First-principles data

When Fe$_3$SiZr$_2$ (space group P6$_3$/mmc) is calculated with r²SCAN, the averaged Zr self-IFC is 162 N/m, the averaged Fe self-IFC is 171 N/m and the averaged Si self-IFC is 152 N/m.